Heusler Pd₂HfAl / DFT-r2SCAN / bare Drude plasma energy: 4.88 eV / lowest plasmon energy ħω_pl: 13.77 eV / −Re(ε)/Im(ε) at a wavelength of 633 nm: 0.53 / solar absorptance of an opaque sample: 44 % / light transmittance τ_v of a 10 nm layer: 49 % / average interband ε₂ between 800 and 2500 nm: 30